DFT results

1. Ba2LaTaO6 (R-3), Cs substituting for Ba, 25% Cs: N12 net spin magnetisation per cell 0.998 Bohr magnetons, maximum site-projected spin moment 0.126 Bohr magnetons